Simulation summary

We ran HSE06 ΔSCF on r2SCAN+rVV10 geometries on a Cl atom (in Cl2MoO; bonded to Mo; accepting an H bond from O; one of 2 alike) of the adsorbed product of the step O-H* + O-MoOCl3* → (O)2MoOCl2* + HCl (earlier: MoOCl4 binds at O-H and loses Cl as HCl) on amorphous SiO2 with a surface OH density of 4.1 nm⁻² (coverage 0.69 per nm²) (remark: not checked against measurements; one small patch, and a learned potential made the glass; the surface is metastable, as it has a lower form; the product may have lower forms) and found that its Cl 2p3/2 XPS chemical shift referenced to the Cl atom bonded to Mo in the free MoOCl4 molecule is -0.77 eV.
We ran ωB97M-V//ωB97X-D3(BJ) on the pre-reactive complex for the protonolysis reaction ZnCl2 + CH3OH → Zn(CH3O)Cl + HCl in the gas phase (singlet) (remark: not checked against measurements) and found that its enthalpy change from the free reactants at 298 K is -72.1 kJ/mol.
When an O atom (bonded to 3 In and 1 Ga at 1.85 to 2.40 Å) in amorphous InGaO_x (In/Ga = 1/1) (defect-free, quenched sample 4) is calculated with r2SCAN (remark: such values missed their lab check; a learned potential made the glass), the NQCC C_Q for ¹⁷O is 2.96 MHz and the η_Q is 0.77.
We ran PBE0-D3(BJ)//ωB97X-D3(BJ) on the gas-phase dissociative ionization e⁻ + MoCpCl2 → MoCl2 + Cp⁺ + 2 e⁻ (remark: not checked against measurements) and found that its thermochemical onset at 0 K is 11.99 eV.
We ran scalar-relativistic Hartree-Fock on a pair of neutral Ge and Tl atoms in vacuum (lowest electronic state found, head-on collision, by centre-of-mass energy) (remark: not checked against measurements; lacks spin-orbit coupling, which matters here) and found that its distance of closest approach at 1 eV is 2.116 angstrom, its distance of closest approach at 3 eV is 1.970 angstrom, its distance of closest approach at 10 eV is 1.722 angstrom, its distance of closest approach at 30 eV is 1.452 angstrom and its distance of closest approach at 100 eV is 1.173 angstrom.
When C2H4 adsorbed on Si(100)-(2×1), with one NH2 and one H on each dimer, and every NH2 on the same side of the row (coverage 0.85 per nm², reacted: 2 of its C on 1 Si, inserted into a surface bond, and in the surface 1 Si-Si bond opened) is calculated with RPBE-D3//r2SCAN+rVV10 (remark: not checked against measurements; other products may be lower), the reactive adsorption energy E_ads vs. gas-phase adsorbate (more negative = stronger binding) is -1.05 eV.
When the gas-phase dissociation AlH2(OSiMe3) → AlH(OSiMe3) + H is calculated with CCSD(T)//ωB97X-D3(BJ) (remark: not checked against measurements), the dissociation energy at 0 K is 3.59 eV.
When the decomposition of surface-bound CCHCHCHCHC to 2 surface-bound CHCHC fragments on the Ir(111) facet is calculated with RPBE//rev-vdW-DF2, the activation barrier relative to the adsorbed reactant is 1.63 eV.
When adsorbed SiH on the (111) surface of rhodium (1.01 nm² cell) is calculated with RPBE//rev-vdW-DF2 (remark: lies above a mixture of thinner and denser layers in rev-vdW-DF2), the adlayer formation energy per adsorbate at 13.9/nm², with gaseous SiH4 and H2 as reference states is -0.71 eV.
When a pair of neutral H and Cu atoms in vacuum (lowest electronic state found, classical scattering by the repulsive part of the potential, by centre-of-mass energy) is calculated with scalar-relativistic Hartree-Fock (remark: not checked against measurements), the momentum-transport cross section for collisions at 100 eV is 0.712 Å², the momentum-transport cross section for collisions at 300 eV is 0.339 Å², the momentum-transport cross section for collisions at 1000 eV is 0.125 Å² and the momentum-transport cross section for collisions at 3000 eV is 0.0378 Å².
When interstitial hydrogen in amorphous indium gallium zinc oxide (In:Ga:Zn = 2:2:1) (mean over sites) is calculated with HSE06 + transition-state theory with r2SCAN prefactors (remark: a learned potential made the glass; not checked against measurements; in r2SCAN it would probably ionise first at some sites), the lg(k/s⁻¹) for the lowest-barrier H jump from metal to metal at 100 °C in charge state -1 is 4.4, the lg(k/s⁻¹) for the lowest-barrier H jump from metal to metal at 250 °C in charge state -1 is 6.9 and the lg(k/s⁻¹) for the lowest-barrier H jump from metal to metal at 400 °C in charge state -1 is 8.2.
When the first transition state in the aqueous cleavage of the Si-Si bond of SiH2(OH)-Si(SiH3)3 (a cluster model of silicon) by OH⁻ (3 further explicit waters, etchant at 1 mol/L, associative path; at this point: Si-O forms) is calculated with B3LYP-D4/C-PCM, the Si–Si_LG distance (LG: leaving group) is 2.347 angstrom, the imaginary frequency magnitude is 37 cm^-1, the bond-forming Si–O distance is 2.920 angstrom and the attack angle relative to the bond to the leaving group is 80 °.
We ran RPBE//rev-vdW-DF2 on the reaction MoI2* + H* → MoI* + HI* on Mo/N-terminated β-Mo2N(001) (remark: the program warned about an electronic state; probably too high; only an estimate, as no saddle converged) and found that its activation energy relative to the separately adsorbed reactants is 2.29 eV.
We ran B3LYP-D4/C-PCM on H3O⁺-assisted hydrolysis of Si(OSiH3)(CH3)2–OSiH3 (a cluster mimicking low-k organosilica) at the Si–O bond in water (3 further explicit waters, etchant at 1 mol/L, associative path) (remark: this method missed its lab check; probably too high, as the hydronium must stay beside the bond) and found that its Gibbs energy change at 25 °C on going from the structure at the foot of the ωB97M-V barrier to the one at its top is 96.5 kJ/mol.
We ran DD-PBE0 on Cl_O in amorphous In-Ga-Zn-O (In:Ga:Zn = 1:2:1) (at an O site originally bonded to Ga at 1.85 Å, Zn at 1.94 Å, In at 2.27 Å) (remark: a learned potential made the glass; not checked against measurements; one site in one model) and found that its energy of the oxygen vacancy filling reaction with half a molecule of Cl2 (defect charge 0 unfilled and +1 filled, Fermi level at the conduction band minimum, negative if favoured) is -1.80 eV and its energy of the oxygen vacancy filling reaction with half a molecule of Cl2 (defect charge +2 unfilled and +1 filled, Fermi level at the conduction band minimum, negative if favoured) is -3.82 eV.
We ran HSE06 ΔSCF on an O atom (bonded to 4 Al at 1.76 to 2.21 Å; 3.1 Å into the amorphous Al2O3 from the interface) in a stack of Al2O3/In-terminated InAs(001) (remark: atoms' shifts narrowly missed their lab check; one small model of the interface) and found that its O 1s binding energy shift relative to the average inside the amorphous Al2O3 is 0.56 eV.